Computed values

Formula & Space group & Case & Method & Remark & Result & experiment \\
\hline
Be1 Cd3 S4 & I-42m, no. 121 & start: r²SCAN & G0W0@r²SCAN & - & G0W0-corrected r2SCAN minimum direct band gap 3.09 eV; lowest direct bandgap relative to the fundamental bandgap (one-shot GW from r2SCAN) 0.00 eV & - \\
Fe5Ge & P-3m1 & (01-11) surface & r²SCAN+rVV10 & - & work function φ 4.1 eV & - \\
Ru1 Si1 Ti1 & Ima2, no. 46 & (121) facet & r2SCAN & - & surface energy γ 2.5 J/m2 & - \\
Ag1 Al1 Te2 & I-42d, no. 122 & - & derived from a search for surface states (r²SCAN) & may differ on a face or cut of like energy & surface-to-bulk band gap ratio (semilocal DFT) 100 % & - \\
BaAlSiH & P3m1 & - & r2SCAN & - & volume 21 A^3/atom & - \\
Mg26 Se27 Sn1 & Fm-3m, no. 225 & - & r²SCANh & - & volume 21 A^3/atom & - \\
Na2 O4 Si1 Zn1 & Pc, no. 7 & - & HSE06 & - & calculated minimum direct energy gap 5.23 eV; theoretical density 3.35 g/cm^3; formation energy with respect to competing phases -25 meV per atom & density 3.4 g/cm³ (single crystal) \\
Mn3 O8 Zn2 & C2/m, no. 12 & - & r2SCAN & - & largest atom-resolved magnetic moment 2.52 μ_B; saturation magnetisation μ_0M_s 0.00 T; energy of the lowest non-ferromagnetic order relative to the ferromagnetic state -6 meV per magnetic atom & - \\
Al2 O15 Ti7 & C2/m, no. 12 & neutral oxygen vacancy, O-rich & r2SCAN & - & defect formation enthalpy ΔH$_f$ 5.9 eV & - \\
Pr2AsSe & R-3m & no spin & r2SCAN & - & theoretical density 6.49 g/cm^3; N(E$_F$) 0.356 per eV per atom & - \\
Ti3N2 & C2/m & (311) surface & r2SCAN & - & work function φ 3.3 eV & - \\
Ba1 Pt1 Si3 & I4mm, no. 107 & - & r2SCAN & - & E$_f$ -0.6 eV atom⁻¹ & - \\